Compound, Symmetry, System, Theory, Remark, Result
monoclinic zirconium dioxide, -, "substitutional F on the O site neighboring substitutional Si on the Zr site (F_O–Si_Zr), q = +1, 3-coordinate O site, point group C1", HSE06 at r2SCAN's lattice, -, mean Si–O distance (defect Si to 3 O neighbours) 1.742 angstrom; mean F–Zr distance (defect F to 2 Zr neighbours) 2.181 angstrom
"a 2-atom Co cluster on hydroxylated monoclinic HfO2(-111), with 2.3 terminal OH and 2.3 bridging OH per nm²", -, "lowest form found, unreacted with the surface", PBEsol, the same calculation in r2SCAN+rVV10 missed its lab check, "per-atom dissociation energy of the supported cluster into isolated adatoms 0.26 eV; E_detach (one atom to an isolated adatom) 0.53 eV; ΔE per atom relative to bulk metal 2.68 eV; per-atom atomization energy of the supported cluster, to free atoms and the bare surface 3.14 eV"
Ge dangling bond back-bonded to two Ge and one O near the HfO₂/Ge(001) interface, -, "0.4 Å into the Ge from interface 2, the lower (001) face of Ge against HfO2, total charge 0, reaction: Ge-H → bare Ge + H in a nearby bond", HSE06 + transition-state theory with a kT/h prefactor, "one path at one site in one model; more than one step, with one saddle converged; not checked against measurements", "log10 k_f (k_f in s⁻¹, ZPE-corrected) at 125 °C -6.8; log10 k_f (k_f in s⁻¹, ZPE-corrected) at 400 °C 1.5; log10 of the reverse-reaction rate per second with zero-point vibrational energy correction, 125 °C 8.3; log10 of the reverse-reaction rate per second with zero-point vibrational energy correction, 400 °C 10.4"
dimerized Si(100) (2×1) with a single F chemisorbed on every dimer atom, -, "one impact of a neutral 25 eV Xe atom, θ_i = 0°, b = 1.31 Å from Si at −2.5 Å and 0.63 Å from Si at −3.9 Å relative to the top, T_slab = 0 K, depth positive below the host's top atom and negative above", r2SCAN molecular dynamics, "one trajectory, not a mean", projectile's kinetic energy 675.1 fs into the simulation 0.01 eV
zinc blende gallium(III) phosphide, "F4̄3m, No. 216", "substitutional Si on the Ga site neighboring a Ga vacancy (Si_Ga–V_Ga), charge 0, spin 1, about Cs symmetry, nucleus: P with 3 Ga at 2.33 to 2.35 Å, 3.59 Å from the atom with the most spin", HSE06, the isotropic part lacks core polarization, ³¹P Fermi contact hyperfine constant 178 MHz; ³¹P anisotropic hyperfine coupling constant b (A∥ = a + 2b) 23.7 MHz
Ge on Zr's site in amorphous ZrB2, -, mean over sites, RPBE on r2SCAN geometries, not checked against measurements; a learned potential made the glass; some hops differ from the host atom's; sites were chosen for an easy hop of the host's atom, binding energy of the solute–V_Zr pair at neighbouring sites (positive = bound) 0.17 eV
gaseous SnH3(vinyl), -, name: trihydrido(vinyl)tin, binary-encounter-Bethe (BEB) theory on G0W0 levels//ωB97X-D3(BJ), not checked against measurements, ionization rate constant K_iz for Maxwellian electrons at T_e = 2 eV 2.9e-16 m³/s; ionization rate constant K_iz for Maxwellian electrons at T_e = 3 eV 2.5e-15 m³/s; ionization rate constant K_iz for Maxwellian electrons at T_e = 5 eV 1.6e-14 m³/s; ionization rate constant K_iz for Maxwellian electrons at T_e = 10 eV 8.2e-14 m³/s
amorphous In-Ga-Zn-O (In:Ga:Zn = 3:2:1), -, "In atom (bonded to 6 O; 3.75 Å from the defect) at interstitial H (charge -1; as H on metal; nearest metals In at 1.8 Å, In at 2.2 Å, Ga at 3.0 Å, Zn at 3.6 Å and In at 3.7 Å)", r²SCAN, "such values missed their lab check, which had only other elements; a learned potential made the glass; usually not the lowest form at this charge; includes a lasting rearrangement of the glass", ¹¹⁵In nuclear quadrupole coupling constant (C_Q) 294 MHz; electric field gradient asymmetry parameter 0.25